According to r2SCAN+rVV10, C11H10CrO3 in P21/m has a hole mass (along c) of 7.1 m_e, a hole mass (along b) of 10 m_e and a hole mass (normal to the bc plane) of 40 m_e.